Simulation summary

Rb2Si10O21 (P-1, #2) was studied in r²SCAN+rVV10, where its total magnetic moment per atom equals 0.00 μB/atom.
Within r2SCAN, ThAl4C4 (P2/m, #10) is found to have a total magnetic moment per atom of 0.00 μB/atom.
Within r2SCAN, plumbous oxide (PbO) (Cmcm, #63) is found to have a total magnetic moment per atom of 0.00 μB/atom.
InGeO2N (C2/m) was studied in HSE06, where its total magnetic moment per atom equals 0.00 μB/atom.
Within r2SCAN, CaLuCuS3 (Pnma, #62) is found to have a total magnetic moment per atom of 0.00 μB/atom.
Within r2SCAN, LiCuZnTe2 (Cm, #8) is found to have a total magnetic moment per atom of 0.00 μB/atom.
K2HfO2(O2) (C2/c, #15) was studied in r2SCAN, where its total magnetic moment per atom equals 0.00 μB/atom.
V5S9 (Cm) was studied in r2SCAN (remark: the magnetic order is undecided), where its total magnetic moment per atom equals 0.14 μB/atom.
Within r2SCAN, BaYSnP3 (Cmcm, #63) is found to have a total magnetic moment per atom of 0.00 μB/atom.
ScZr2As (P42/n, #86) was studied in r2SCAN, where its total magnetic moment per atom equals 0.00 μB/atom.
Within r2SCAN, Ir3ZnGa2 (P-3m1, #164) is found to have a total magnetic moment per atom of 0.00 μB/atom.
Cs2SiTe3 (C2/m, #12) was studied in r²SCAN+rVV10, where its total magnetic moment per atom equals 0.00 μB/atom.
Within r2SCAN, RbTaWO6 (Pnma, #62) is found to have a total magnetic moment per atom of 0.00 μB/atom.
RuIr2Sn7 (I4/mmm) was studied in r2SCAN, where its total magnetic moment per atom equals 0.00 μB/atom.
Mn2Ir3Ge2 (Immm, #71) was studied in r2SCAN, where its total magnetic moment per atom equals 0.00 μB/atom.
Within r2SCAN, Ta7C8 (Fm-3m) is found to have a total magnetic moment per atom of 0.00 μB/atom.
Ti3CrC4 (C2/m, #12) was studied in r2SCAN (remark: the magnetic order is undecided), where its total magnetic moment per atom equals 0.22 μB/atom.
NbMo4B5 (I41/a, #88) was studied in r2SCAN, where its total magnetic moment per atom equals 0.00 μB/atom.
Within r2SCAN, Fe4SiBi2 (I4/mcm, #140) is found to have a total magnetic moment per atom of 1.42 μB/atom.
Within r2SCAN, sodium bismuth disulfide (NaBiS2) (I41/amd, #141) is found to have a total magnetic moment per atom of 0.00 μB/atom.
Within r2SCAN, Cs2GeAs2 (Ibam, #72) is found to have a total magnetic moment per atom of 0.00 μB/atom.
Within r2SCAN, Li2Ni5H3 (I4/mmm) is found to have a total magnetic moment per atom of 0.00 μB/atom.
nickel orthovanadate (Ni3V2O8) (P21/c, #14) was studied in r²SCAN+U, where its total magnetic moment per atom equals 0.00 μB/atom.
Pd7Al (Fm-3m, #225) was studied in r2SCAN, where its total magnetic moment per atom equals 0.00 μB/atom.